According to r²SCAN, ScPSe (Pnma) has a density of 4.66 g/cm³, an energy above competing phases of 59 meV/atom, a cohesive energy of 4.72 eV/atom and a states at Fermi level of 0.01 per eV per atom.

According to HSEsol, In17NbSb6S36 (Pm, no. 6) has a density of 4.71 g/cm³.

According to r²SCAN, Y5IrTe4 (yttrium iridium telluride) (C2/m, no. 12) has a density of 6.56 g/cm³, an energy above competing phases of 28 meV/atom, a cohesive energy of 5.15 eV/atom and a states at Fermi level of 0.54 per eV per atom.

At the r²SCAN level, Ni24Zn8N7 (nickel zinc nitride) (Pm-3m, no. 221) shows a density of 8.30 g/cm³, an energy above competing phases of 12 meV/atom, a cohesive energy of 4.19 eV/atom and a states at Fermi level of 0.78 per eV per atom.